Calculated properties

When AlBNAs in P3m1 is calculated with DFT-r2SCAN, the calculated E_gap is 0.00 eV.

When anti-ReO3 Cu3N is calculated with LC-ωPBE, the calculated E_gap is 4.90 eV. In experiments on it, the optical gap is 1.92 eV (anti-ReO3, UV-vis absorption).

When a 2D sheet of ZrS2 is calculated with GFN1-xTB (tight binding), the calculated E_gap is 1.08 eV.

When Pb5Mg2Se2Te5 in R3m (+1.5% biaxial strain in the (0001) plane) is calculated with DFT-HSE06, the calculated E_gap is 0.96 eV.

We ran SOGGA11 on hexagonal Gd2O3 in P-3m1 (+1.5% biaxial strain in the (10-10) plane) and found that its calculated E_gap is 3.02 eV. As measured, unstrained Gd2O3 (cubic, Ia-3) has a band gap of 5.4 eV.

We ran DFT (LDA) on Sn5Se3Te2 in No. 12 (under 1.5 GPa) and found that its calculated E_gap is 0.00 eV.

We ran DFT-PBEsol on In2Ga2N3As in P3m1 (+1.6% uniaxial strain along [0001]) and found that its calculated E_gap is 0.00 eV.

When C4H8N2O4 in No. 12 is calculated with r2SCAN+D3(BJ), the calculated E_gap is 3.18 eV.

When AgPd2RhMg4 in No. 166 (ε_biax = +3% in the (11-20) plane) is calculated with HSE03, the calculated E_gap is 0.00 eV.

When Sn2NbSe6 in No. 12 (under 0.5 GPa) is calculated with optB88-vdW, the calculated E_gap is 0.00 eV.

We ran N12 on Ga5AlAs4Sb2 in P3m1 (-2.4% biaxial strain in the (0001) plane) and found that its calculated E_gap is 0.00 eV.

When Fe5Ge2Si in No. 69 is calculated with DFT-HSE06 (remark: not the ground state), the calculated E_gap is 0.00 eV.